Task: estimate the r²SCAN result for Li5Hf13N16 [Pm].
Answer: density 11.43 g/cm³, cohesive energy 6.63 eV/atom and states at Fermi level 0.135 per eV per atom

Task: estimate the r2SCAN+rVV10 result for the InPa2O6 (0001) surface [P-3m1] (remark: may be polar).
Answer: surface energy 1.26 J/m2